Compound, Space group, Method, Volume [Å³/atom]
NaCr2S4, "P2/m, no. 10", MACE-MPA-0 (machine-learned potential), 20.1